First-principles data

Compound	System	Functional	Remark	Intrinsic-atomic-orbital (IAO) charge of F (ground state) [e]
Al2O3 on In0.5Ga0.5As(110)	added F atom (bonded to 1 As at 1.89 Å and 1 Ga at 1.97 Å with an angle of 145°; 1.0 Å into the In0.5Ga0.5As from the interface) at an As dangling bond (backed by two Ga and one In) with added F (charge 0; 0.9 Å into the In0.5Ga0.5As from the interface) in a stack	HSE06	one small model of the interface; the alloy is an ordered stand-in	-0.44